Calculated properties

Formula	Space group	Case	Functional	Remark	Result
CuAl2	I4/mcm	dissolved La, rich limits set by the pure elements or spontaneous vacancies, ignoring other compounds	DFT (r2SCAN)	this method missed its lab check; this route is in doubt	equilibrium activation energy for diffusion by the Al vacancy mechanism, relative to its most stable site (Cu-rich limit) 1.69 eV; equilibrium activation energy Q for diffusion via Al vacancies in the Al-rich limit, measured from its lowest-energy site 1.93 eV
ScAl intermetallic	Pm-3m, no. 221	solute K atoms, rich limits from the elemental reference phases or the onset of spontaneous vacancy formation, neglecting secondary compound phases	DFT (r2SCAN)	this method missed its lab check; this route is in doubt	equilibrium activation energy for diffusion by the Al vacancy mechanism, relative to its most stable site (Sc-rich limit) 3.20 eV; equilibrium activation energy Q for diffusion via Al vacancies in the Al-rich limit, measured from its lowest-energy site 6.16 eV
TiAl3	I4/mmm	dissolved V, rich limits set by the pure elements or spontaneous vacancies, ignoring other compounds	optB86b-vdW on r2SCAN geometries	the same calculation in r2SCAN missed its lab check; this route is in doubt	equilibrium activation energy for diffusion by the Al vacancy mechanism, relative to its most stable site (Ti-rich limit) 2.82 eV; equilibrium activation energy Q for diffusion via Al vacancies in the Al-rich limit, measured from its lowest-energy site 5.28 eV
RhAl	Pm-3m	dissolved Nb, rich limits set by the pure elements or spontaneous vacancies, ignoring other compounds	DFT (r2SCAN)	this method missed its lab check	equilibrium activation energy for diffusion by the Al vacancy mechanism, relative to its most stable site (Rh-rich limit) 2.84 eV; equilibrium activation energy Q for diffusion via Al vacancies in the Al-rich limit, measured from its lowest-energy site 5.45 eV